First-principles data

C4HN5 (P21/c), +1.5% uniaxial strain along [100]
functional: r2SCAN+D3(BJ)-ATM
calculated smallest direct gap: 4.286 eV

monoclinic ITe2 (C2/m), applied [001]–[010] shear of +4.5%
functional: HSE06+D3
calculated smallest direct gap: 1.365 eV
energy relative to the unstrained cell: 2.480 meV/atom
shear stress: 0.448 GPa

In3Ga2P5 (C2)
functional: hybrid DFT (HSE06)
calculated smallest direct gap: 1.841 eV

Pt3NiS8 (R-3m)
functional: HSE06+D3
calculated smallest direct gap: 1.166 eV

LaYO3 (R-3), +1.5% biaxial strain in the (11-20) plane
functional: DFT (r2SCAN)
calculated smallest direct gap: 4.853 eV

Zn3Hg3S5Se (P1)
functional: HSEsol
calculated smallest direct gap: 1.426 eV

orthorhombic As2BaCaSn (Cmc2_1)
functional: HSEsol
calculated smallest direct gap: 1.190 eV

rhombohedral Bi2Te3
functional: DFT (LDA)
calculated smallest direct gap: 0.305 eV
measured: smallest direct gap = 0.18 eV

In2Ge2S7 (Fd-3m)
functional: r2SCANh
remark: doubtful: the run may have ended in a false, metastable or unconverged electronic or spin state
calculated smallest direct gap: 0.207 eV

MgGeO2 (I4mm)
functional: DD-RSH-CAM
calculated smallest direct gap: 3.902 eV

cubic Cl6Cs2InLi (Fm-3m), using the Cs2LiFeCl6 cell parameters
functional: hybrid DFT (HSE06)
calculated smallest direct gap: 4.399 eV

Cs2PbCl4 (C2/m)
functional: PBE0
calculated smallest direct gap: 5.200 eV

tetragonal ordered Mg0.5Cd0.25Zn0.25Te (I-42m), +2% equibiaxial strain in (001), other strain components zero
functional: M08-SO
calculated smallest direct gap: 3.387 eV

trigonal Cd4HgS6Zn (P3m1), using the Cd4HgZnSe6 cell parameters
functional: hybrid DFT (HSE06)
calculated smallest direct gap: 1.453 eV

SrCaPb2Te4 (Imma)
functional: hybrid DFT (HSE06)
calculated smallest direct gap: 2.446 eV

cubic Cs2F6RhTl (Fm-3m)
functional: HLE17
calculated smallest direct gap: 2.663 eV

hexagonal LuTe2Tl (P6_3/mmc)
functional: hybrid DFT (HSE06)
calculated smallest direct gap: 2.420 eV
shear modulus (Hill average): 19.35 GPa
Young's modulus (Hill average): 48.50 GPa
elastic constant C11: 56.75 GPa
elastic constant C12: 19.39 GPa
elastic constant C13: 20.67 GPa

monoclinic AuCl3 (P2_1/c), -0.5% (001) biaxial strain
functional: r2SCAN+D3(BJ)
calculated smallest direct gap: 1.474 eV

rhombohedral Br6PdSr (R-3), under uniaxial strain of +2% in the [1-100] direction
functional: hybrid DFT (HSE06)
calculated smallest direct gap: 1.894 eV

C2H6Zn (P21/c)
functional: hybrid DFT (HSE06)
calculated smallest direct gap: 5.675 eV

ZrMo2O8 (P-3m1), at 4.5 GPa
functional: r2SCAN0
calculated smallest direct gap: 5.525 eV

tetragonal FH5SnTl2 (I4mm)
functional: hybrid DFT (HSE06)
calculated smallest direct gap: 2.494 eV
median energy of the optical transitions: 6.261 eV

trigonal ordered Ba0.5Sr0.5O (P-3m1)
functional: DSH
calculated smallest direct gap: 5.602 eV

monoclinic AgAs2Cs4Cu (C2/m)
functional: B3PW91
calculated smallest direct gap: 2.106 eV

HfPtS3Te (P3m1), +3% uniaxial strain along [0001]
functional: DFT (LDA)
remark: doubtful: the gap is so narrow that the bands may be crossed or inverted
calculated smallest direct gap: 0.715 eV

SnBiSe3 (R-3), +1.6% biaxial strain in the (0001) plane, other dimensions held
functional: HSE06+D3
calculated smallest direct gap: 0.585 eV
energy relative to the unstrained cell: 4.059 meV/atom
mean in-plane stress, positive in tension: 1.376 GPa

tetragonal OS2Sc2 (P4/nmm)
functional: hybrid DFT (HSE06)
calculated smallest direct gap: 0.704 eV

tetragonal FSY
functional: evGW0@r2SCAN
calculated smallest direct gap: 2.996 eV
median energy of the optical transitions: 8.082 eV

orthorhombic Cd4PbS5 (Imm2)
functional: DFT (r2SCAN)
calculated smallest direct gap: 2.131 eV

C6Br6 (P21/c), on the lattice of C6Cl6
functional: DD-PBE0
calculated smallest direct gap: 4.189 eV

KLaCl4 (P4/mmm), on the lattice of KLaBr4
functional: RS-DDH
calculated smallest direct gap: 7.065 eV

cubic AlNbO6Sr2 (Fm-3m), +2.25% (111) biaxial strain
functional: hybrid DFT (HSE06)
calculated smallest direct gap: 4.396 eV
energy relative to the unstrained cell: 14.30 meV/atom
mean in-plane stress, positive in tension: 8.406 GPa